| Formula | Space group | Case | lab value | Method | Heat of formation [eV atom⁻¹] |
|---|---|---|---|---|---|
| La$_5$AsSe$_4$ | I4/mmm | - | - | r²SCAN+rVV10 | -2.2 |
| Hf$_{15}$SnO$_{32}$ | P1 | - | - | r²SCAN | -3.7 |
| Ag$_2$CdGeS$_4$ | Pna2$_1$ | - | - | HSE06 | -0.5 |
| MgPt$_7$Si$_2$ | I4/mmm | - | - | r²SCAN+rVV10 | -0.7 |
| B3 beryllium telluride | - | - | - | HSE06 | -0.5 |
| Bi$_2$InNbO$_7$ | Pmma | spin-unpolarized | - | HSE06 | -1.7 |
| cesium orthophosphate (Cs$_3$PO$_4$) | Pnma | - | formation enthalpy -1909 kJ/mol (298 K) | r²SCAN | -2.3 |
| Na4HgSe3 | Cc | - | - | r²SCAN+rVV10 | -1.0 |
| CrSb7As24Te48 | Cm | - | - | r²SCAN+rVV10 | 0.0 |
| Bi14Te13S8 | R3 | - | - | HSE06+D3 | -0.3 |
| α-FASI | Amm2 | - | - | r²SCAN+rVV10 | -0.4 |
| Sb$_4$Te$_2$S | R$\bar{3}$m | - | - | r²SCAN+D4 | -0.1 |
| ScMgGa$_2$ | Amm2 | - | - | r²SCAN | -0.4 |
| strontium metavanadate (SrV$_2$O$_6$) | Pnma | - | - | r²SCAN+U | -2.7 |
| Zr$_8$Mo$_4$O$_{16}$(AsO$_4$)(PO$_4$)$_7$ | P1 | - | - | HSE06 | -2.7 |
| Sc2Al | P63/mmc | - | - | r²SCAN+rVV10 | -0.4 |
| Ba$_6$Bi$_{13}$Se$_{26}$ | Pm | - | - | r²SCAN+rVV10 | -1.0 |
| LuTa$_7$O$_{19}$ | P$\bar{6}$c2 | - | - | HSE06 | -3.0 |
| ZnInAlO$_4$ | R3m | - | - | r²SCAN | -2.3 |
| N-Nb2O5 | C2/m | - | Nb2O5 (phase not stated): formation enthalpy -1900 kJ/mol (298 K) | r²SCAN | -2.9 |
| Mo$_{24}$Si$_7$P | Im$\bar{3}$ | - | - | PBEsol | -0.4 |
| cobalt(II) metasilicate (CoSiO$_3$) | Pbca | - | - | HSE06 | -2.4 |
| Y4TlS2 | Cmcm | - | - | r²SCAN | -1.5 |
| Ga4Sb3As | P-43m | - | - | r²SCAN+rVV10 | -0.2 |